1. CaB2F8 (P-3m1), -0.8% biaxial strain in the (0001) plane: HSE06+BSE binding energy of the lowest direct exciton 1.948 eV, energy of the lowest bright exciton 8.684 eV, refractive index at 589 nm with excitons 1.411; vs measured: unstrained CaB2F8 (Pbca): refractive index 1.36 (single crystal, at 589 nm, middle principal value)
2. Ag3GeS4 (Pmn21), +2% uniaxial strain along [001], other dimensions held: r²SCAN mean distance to the nearest neighbour 2.345 Å, shortest distance from Ge to its first shell of neighbours 2.236 Å, longest distance from Ge to its first shell of neighbours 2.245 Å
3. Lu2ScNbO7 (Cm): GGA-PBEsol (remark: doubtful: two programs disagree under PBEsol) electron effective mass 2.80 electron masses
4. Sc2CoAs (Amm2), +2.4% (010) biaxial strain: r²SCAN lattice constant a 3.978 Å, lattice constant b 3.507 Å, lattice constant c 10.16 Å, density 5.243 g/cm³, mean distance to the nearest neighbour 2.640 Å, shortest distance from As to its first shell of neighbours 2.547 Å
5. Ba4Bi2S (I4/mmm), at 3 GPa: r²SCAN volume 41.2 Å³ per atom
6. C7H10NO5P (P-1), at 2 GPa: PET-OMAD-S+D3(BJ) (machine-learned potential) lowest optical phonon at the zone centre (negative if imaginary) 60.99 cm⁻¹
7. HfTaSe3Te (P3m1): rVV10 formation energy -0.86 eV per atom
8. BaLuMn2O6 (P4/mmm): GGA-PBEsol volume 11.1 Å³ per atom
9. Y4LuP5 (I4/m), +3% biaxial strain in the (001) plane, other dimensions held: WC calculated band gap 0.00 eV
10. C14H24Si2 (C2/m): DFT-LDA calculated smallest direct gap 4.593 eV
11. Li2BaSiO4 (barium lithium orthosilicate) (I-42m): GGA-PBEsol (remark: doubtful) hole mass (harmonic mean over directions) 1.181 m_e
12. CS2 (carbon bisulfide) (P42/mnm), at 6 GPa: r2SCAN+D3(BJ) lowest optical phonon at the zone centre (negative if imaginary) 100.4 cm⁻¹